Calculated properties

* CrPt2Ag (P4/mmm, tetragonal): DFT (PBEsol) near-Fermi-level density of states (DOS, window half-width ≈ 0.4 eV) 0.640 states/eV per atom, G_VRH 91.83 GPa, polycrystalline Young's modulus (Hill) 239.6 GPa, largest local spin magnetic moment μ_spin 2.029 μB, Poisson's ratio (Hill) 0.305, longitudinal sound velocity vl (polycrystalline) 4.569 km/s